Simulation summary

When a loss peak (mostly the O-H stretch of hydrogen-bonded OH bonded to two Hf) in the infrared difference spectrum (after less before, reacting groups only, field normal to the surface, 20 cm-1 line width) of the step O-H* + InMe3 → O-InMe2* + CH4 on hydroxylated monoclinic HfO2(-111), with 2.3 terminal OH and 2.3 bridging OH per nm² (1.3 nm² cell) is calculated with r²SCAN+rVV10 (remark: not checked against measurements; noisy force constants; the product may have lower forms), the IIR lost per cell (one line of equal height) is 37 km/mol.

We ran r²SCAN with a full core hole on an O atom (neighbours Ga at 2.01 Å (which has 6 O), In at 2.14 Å (5 O), In at 2.19 Å (6 O)) in amorphous multicomponent oxide with In, Ga and Zn cations in a mole ratio of 4:1:1 (defect-free, quenched sample 5, rearranged to a lower-energy structure, broadened by 1 eV, energy axis aligned to the experimental ZnO peak) (remark: such values missed their lab check; a learned potential made the glass) and found that its onset energy of the oxygen K-edge NEXAFS spectrum at the 0.25 Mb level is 530.91 eV, its centre of gravity of the oxygen K-edge X-ray absorption spectrum over 528–548 eV is 538.21 eV, its energy position of peak 1 of 5 in the O K-edge X-ray absorption near-edge structure is 532.7 eV, its position of the 2nd of 5 oxygen K-edge absorption peaks is 534.4 eV, its energy position of peak 3 of 5 in the O K-edge absorption spectrum is 536.3 eV and its E_peak (O K-edge XAS, peak 4 of 5) is 539.7 eV.